| compound | system | theory | remark | coverage-induced shift of the transition-state energy from its clean-surface value, both relative to the gas phase [eV] |
|---|---|---|---|---|
| reaction Ru(CH2CHCHCH2)(PhEt)* + O* → Ru(CH2CHCHCH2)* + cyclo[C(CH2CH3)CH(O)CHCHCHCH]* on Ru(10-15) precovered with 5.9 O per nm² | 1.69 nm² cell, PhEt: ethylbenzene | optB88-vdW//rev-vdW-DF2 | the same calculation in rev-vdW-DF2 missed its lab check on clean surfaces' barriers; the layer rearranges into a higher form than its reference, and a lower one may exist; the search may have missed a lower arrangement of the layer; the clean surface's value is doubtful; only an estimate, as no saddle converged; the clean surface's cell may differ in width; it binds differently on the clean surface | 0.34 |
| Mo(PF3)6(ads) → Mo(PF3)5(ads) + PF3(ads) on H-covered Mo(110), initial H coverage 4.6 atoms nm⁻² | 1.75 nm² cell | rev-vdW-DF2 | this method missed its lab check on clean surfaces' barriers; only an estimate, as no saddle converged; it binds differently on the clean surface; the clean surface's value is doubtful | -1.00 |
| BH3(ads) → BH2(ads) + H(ads) on acetylacetonate-covered Rh(111) (1.9 ligands/nm²) | 1.57 nm² cell, acac: acetylacetonate | RPBE//rev-vdW-DF2 | the clean surface's cell may differ in width | 0.33 |
| reaction SiH2Cl2* → SiH2Cl* + Cl* on Si-terminated PtSi(011) (axes b < a < c) precovered with 6.3 Cl per nm² | 1.58 nm² cell | rev-vdW-DF2 | this method missed its lab check on clean surfaces' barriers; the barrier may be too high, as the path starts above the reactants' lowest state; the surface itself rearranges; the layer rearranges into a higher form than its reference, and a lower one may exist; it binds differently on the clean surface | 1.85 |